Task: estimate the HLE16 result for NaTlCdS$_{2}$ (space group C2/m, No. 12).
Answer: hole mass (harmonic mean over directions) 0.725 m_e

Task: estimate the AM05 result for Au2Ga2SSe3 (space group C2).
Answer: hole mass (harmonic mean over directions) 0.234 m_e